First-principles data

Task: estimate the GAM result for Ca₂MgCoS₄ [Pmm2] (remark: doubtful: it includes the strain energy of another functional's geometry).
Answer: alloy formation enthalpy from the Pmmn parent compounds CaMgS₂ and CaCoS₂ 22.23 meV atom⁻¹

Task: estimate the rev-vdW-DF2 result for a (101̄0)-oriented Pt₂Ga₂Al surface [P3̄m1] (thickness t = 11.0 Å) (remark: doubtful: it includes the strain energy of another functional's geometry).
Answer: surface energy per unit area 1.6 J m⁻²

Q: What does HSE give for a (101̄0)-oriented Ca₂Au₃Zn₆ surface [P6̄2m] (thickness t = 6.6 Å) (remark: doubtful)?
A: The electronic density of states near the Fermi level (within about 0.2 eV) is 0.334 states/eV per atom.

Task: estimate the MS-B86bl result for Ca9In4 [I4/m].
Answer: electronic density of states near the Fermi level (within about 0.4 eV) 0.782 states/eV per atom